First-principles data

PBE predicts that Cl1 H1 Li2 Se1 (Imma, no. 74) has an energy of formation of -1.08 eV/atom.
PET-MAD-S 1.6 (machine-learned potential) predicts that Al2 O6 Sc1 Y1 (R32, no. 155) (P = 3 GPa) has a volume of 9.7 Å³/atom.